DFT results

Task: estimate the transition-state theory on r²SCAN+rVV10 result for the reaction CoCp2 → Co(C5H5)* + C5H5* (CoCp2 = bis(cyclopentadienyl)cobalt) at a full inhibitor layer of acetic acid (bound by AcOH → C2H3O2* + ½ H2; 7.6 per nm²) on clean Ru(0001) (1.57 nm² cell, gas at 10 Pa) (remark: not checked against measurements; an inhibitor lifts off the surface, over an unknown barrier; from a constrained structure, not a true saddle; includes a rearrangement of the surface; the inhibitors move aside, over an unknown barrier; with estimated vibrations).
Answer: log10 of the frequency factor for reaction of the adsorbed molecule in s⁻¹ at 250 °C 11.3 and log10 k_fwd (k_fwd in s⁻¹, adsorbed reactant) at 250 °C -34.9

Q: What does transition-state theory on r²SCAN+rVV10 give for the reaction GaCl3 → GaCl2* + Cl* at a full inhibitor layer of aniline (bound by aniline → C6H6N* + ½ H2; 4.5 per nm²) on pristine (100) surface of TiN (1.78 nm² cell, gas at 10 Pa) (remark: not checked against measurements; from a constrained structure, not a true saddle; its electronic state is in doubt; other bonds change too; the top may be a constrained point on the way into the layer; with estimated vibrations)?
A: The log10 of the frequency factor for reaction of the adsorbed molecule in s⁻¹ at 250 °C is 13.5 and the log10 k_fwd (k_fwd in s⁻¹, adsorbed reactant) at 250 °C is 2.6.

Task: estimate the transition-state theory on r²SCAN+rVV10 result for the reaction [C4H9S]* + Si(OH)(OtBu)3 → OH* + [C4H9S]Si(OtBu)3 (Si(OH)(OtBu)3 = tris(tert-butoxy)(hydroxy)silane) at a full inhibitor layer of butanethiol (bound by BuSH → C4H9S* + ½ H2; 6.1 per nm²) on clean W(110) (1.48 nm² cell, gas at 10 Pa) (remark: not checked against measurements; a surface atom is drawn up, over an unknown barrier; an inhibitor lifts off the surface, over an unknown barrier; from a constrained structure, not a true saddle; with estimated vibrations).
Answer: log10 of the frequency factor for reaction of the adsorbed molecule in s⁻¹ at 250 °C 11.5 and log10 k_fwd (k_fwd in s⁻¹, adsorbed reactant) at 250 °C -104.6

Task: estimate the transition-state theory on r²SCAN+rVV10 result for the reaction Ru(tmm)(CO)3 → Ru(tmm)(CO)2* + CO* (Ru(tmm)(CO)3 = tricarbonyl(trimethylenemethane)ruthenium) at a full inhibitor layer of butanethiol (bound by BuSH → C4H9S* + ½ H2; 6.1 per nm²), less one molecule per cell, on bare Cu(111) (1.48 nm² cell, gas at 10 Pa) (remark: not checked against measurements; from a constrained structure, not a true saddle; the inhibitors move aside, over an unknown barrier; with estimated vibrations).
Answer: log10 of the frequency factor for reaction of the adsorbed molecule in s⁻¹ at 250 °C 12.6 and log10 k_fwd (k_fwd in s⁻¹, adsorbed reactant) at 250 °C -11.2

Task: estimate the transition-state theory on r²SCAN+rVV10 result for the reaction Si-H* + Hf(NEtMe)4 → Si-Hf(NEtMe)3* + HNEtMe (Hf(NEtMe)4 = tetrakis(ethylmethylamido)hafnium) on H/Si0.5Ge0.5(100)-(2×1) (two H per dimer, one on each atom) (1.22 nm² cell, gas at 10 Pa) (remark: this method missed its lab check on sticking probabilities; crowded by its periodic images; one random arrangement of the alloy; with estimated vibrations).
Answer: log10 of the frequency factor for reaction of the adsorbed molecule in s⁻¹ at 250 °C 12.2 and log10 k_fwd (k_fwd in s⁻¹, adsorbed reactant) at 250 °C 6.6

Task: estimate the transition-state theory on r²SCAN+rVV10 result for the reaction Ru(EtCp)2 → C14H17Ru* + H* (by C-H scission, on the surface's metal atoms; Ru(EtCp)2 = bis(ethylcyclopentadienyl)ruthenium) at a full inhibitor layer of butanethiol (bound by BuSH → C4H9S* + ½ H2; 5.0 per nm²) on Mo(110), with half a layer of O in threefold hollows (2×1) (1.82 nm² cell, gas at 10 Pa) (remark: not checked against measurements; a structure isn't fully relaxed; from a constrained structure, not a true saddle; with estimated vibrations).
Answer: log10 of the frequency factor for reaction of the adsorbed molecule in s⁻¹ at 250 °C 13.5 and log10 k_fwd (k_fwd in s⁻¹, adsorbed reactant) at 250 °C -24.5

Q: What does transition-state theory on r²SCAN+rVV10 give for the reaction [C2H3O2]* + Ru(tmm)(CO)3 → [C2H3O2]Ru(tmm)(CO)2* + CO (Ru(tmm)(CO)3 = tricarbonyl(trimethylenemethane)ruthenium) at a full inhibitor layer of acetic acid (bound by AcOH + OH* → C2H3O2* + H2O; 4.1 per nm²) on amorphous MoO3 surface bearing 4.1 OH groups per square nanometer, a model of the native oxide on Mo metal (1.46 nm² cell, gas at 10 Pa) (remark: not checked against measurements; a structure isn't fully relaxed; from a constrained structure, not a true saddle; one patch of a glass that a learned potential made; the reference layer relaxed to a lower form; with estimated vibrations)?
A: The log10 of the frequency factor for reaction of the adsorbed molecule in s⁻¹ at 250 °C is 14.0 and the log10 k_fwd (k_fwd in s⁻¹, adsorbed reactant) at 250 °C is -3.4.

Task: estimate the transition-state theory on r²SCAN+rVV10 result for the reaction Ru(EtCp)* + H2 → RuH* + EtCpH on β-Si3N4(0001) with 6.0 OH and 6.0 NH per nm², carrying the product of O-H* + Ru(EtCp)(dmpd) → O-Ru(EtCp)* + Hdmpd (1.50 nm² cell, gas at 10 Pa) (remark: not checked against measurements; a lower path may exist; includes a rearrangement of the surface; the reference surface relaxed to a lower form; the slab has a lower form; with estimated vibrations).
Answer: log10 of the frequency factor for reaction of the adsorbed molecule in s⁻¹ at 250 °C 12.7 and log10 k_fwd (k_fwd in s⁻¹, adsorbed reactant) at 250 °C -1.5

Q: What does transition-state theory on r²SCAN+rVV10 give for the reaction Si(nPr)Cl3 → Si(nPr)Cl2* + Cl* (Si(nPr)Cl3 = trichloro(propyl)silane) on amorphous HfO2 surface bearing 6.7 OH groups per nm² (1.19 nm² cell, gas at 10 Pa) (remark: this method missed its lab check on sticking probabilities; a lower path may exist; includes a rearrangement of the surface; one patch of a glass that a learned potential made; other bonds change too; with estimated vibrations)?
A: The log10 of the frequency factor for reaction of the adsorbed molecule in s⁻¹ at 250 °C is 12.9 and the log10 k_fwd (k_fwd in s⁻¹, adsorbed reactant) at 250 °C is 7.8.

Task: estimate the transition-state theory on r²SCAN+rVV10 result for the reaction Hf(MeCp)2Me(OMe) → Hf(MeCp)2Me* + OMe* (Hf(MeCp)2Me(OMe) = methoxo(methyl)bis(methylcyclopentadienyl)hafnium) on bare NiAl(110) (0.92 nm² cell, gas at 10 Pa) (remark: this method missed its lab check on sticking probabilities; a lower path may exist; crowded by its periodic images; with estimated vibrations).
Answer: log10 of the frequency factor for reaction of the adsorbed molecule in s⁻¹ at 250 °C 12.8 and log10 k_fwd (k_fwd in s⁻¹, adsorbed reactant) at 250 °C 1.4

Q: What does transition-state theory on r²SCAN+rVV10 give for the reaction Mo(NtBu)2(NMe2)2 → C12H29MoN4* + H* (by C-H scission; Mo(NtBu)2(NMe2)2 = bis(tert-butylimido)bis(dimethylamido)molybdenum) on amorphous-like RuO2 layer on Ru(0001) with 3.8 surface OH per nm² (modelling Ru's native oxide) (1.57 nm² cell, gas at 10 Pa) (remark: this method missed its lab check on sticking probabilities; includes a change of the surface's moments; one patch of a glass that a learned potential made; with estimated vibrations)?
A: The log10 of the frequency factor for reaction of the adsorbed molecule in s⁻¹ at 250 °C is 12.8 and the log10 k_fwd (k_fwd in s⁻¹, adsorbed reactant) at 250 °C is 2.8.

Task: estimate the transition-state theory on r²SCAN+rVV10 result for the reaction Ru(tmm)(CO)3 → Ru(tmm)(CO)2* + CO (Ru(tmm)(CO)3 = tricarbonyl(trimethylenemethane)ruthenium) at a full inhibitor layer of (dimethylamino)trimethylsilane (bound by SiMe3(NMe2) + H* → SiC3H9* + C2H7N; 2.8 per nm²) on wz-CoO(0001) with 5.7 bridging OH nm⁻², as a model of the native oxide on cobalt (1.40 nm² cell, gas at 10 Pa) (remark: not checked against measurements; from a constrained structure, not a true saddle; with estimated vibrations).
Answer: log10 of the frequency factor for reaction of the adsorbed molecule in s⁻¹ at 250 °C 13.0 and log10 k_fwd (k_fwd in s⁻¹, adsorbed reactant) at 250 °C -22.6

Q: What does transition-state theory on r²SCAN+rVV10 give for the reaction Ru(C5H5)* + H2 → RuH(C5H5)* + H* (with that H on an atom that held the fragment) on amorphous WO3 with 4.1 OH per nm² (a model of tungsten's native oxide), carrying the product of O-H* + RuCp2 → O-Ru(C5H5)* + CpH (1.46 nm² cell, gas at 10 Pa) (remark: not checked against measurements; one patch of a glass that a learned potential made; the path was followed in a higher electronic state; the precursor's own reaction is doubtful)?
A: The log10 of the frequency factor for reaction of the adsorbed molecule in s⁻¹ at 250 °C is 9.8 and the log10 k_fwd (k_fwd in s⁻¹, adsorbed reactant) at 250 °C is -0.9.

Q: What does transition-state theory on r²SCAN+rVV10 give for the reaction O-[C3H9Si]* + MoO2Cl2 → O-MoO2Cl* + [C3H9Si]Cl at a full inhibitor layer of (dimethylamino)trimethylsilane (bound by SiMe3(NMe2) + H* → SiC3H9* + C2H7N; 2.3 per nm²) on rutile SnO2(110), hydroxylated (terminal OH: 4.7 nm⁻², bridging OH: 4.7 nm⁻²) (1.29 nm² cell, gas at 10 Pa) (remark: not checked against measurements; an unconfirmed saddle; sensitive to the slab's thickness; with estimated vibrations)?
A: The log10 of the frequency factor for reaction of the adsorbed molecule in s⁻¹ at 400 °C is 12.5 and the log10 k_fwd (k_fwd in s⁻¹, adsorbed reactant) at 400 °C is -3.1.

Task: estimate the transition-state theory on r²SCAN+rVV10 result for the reaction Mo(PhEt)(PhEt·H)* + H2 → MoH(PhEt)(PhEt·H)* + H* (with that H on an atom that held the fragment) on methylated amorphous SiO2 (a model of SiOCH), with 2.8 Si-CH3 and 1.4 OH per nm², carrying the product of O-H* + Mo(PhEt)2 → O-Mo(PhEt)(PhEt·H)* (1.45 nm² cell, gas at 10 Pa) (remark: not checked against measurements; a lower path may exist; one patch of a glass that a learned potential made; the precursor's own reaction is doubtful; the slab may have a lower form; with estimated vibrations).
Answer: log10 of the frequency factor for reaction of the adsorbed molecule in s⁻¹ at 250 °C 10.3 and log10 k_fwd (k_fwd in s⁻¹, adsorbed reactant) at 250 °C 0.0